DFT results

Calculations on substitutional Ti on the In site neighboring substitutional Zn on the In site in c-In2O3 (charge 0, on the In site with 6 O at 2.18 Å and the In site with 6 O at 2.13 to 2.23 Å, atom: Ti with 6 O at 1.86 to 2.14 Å, part of the defect) with HSE06 ΔSCF on r²SCAN geometries (remark: such values missed their lab check, which had only other elements) yield a core-level Ti 2p binding-energy shift (relative to Ti on In's site at charge +1) of -0.42 eV.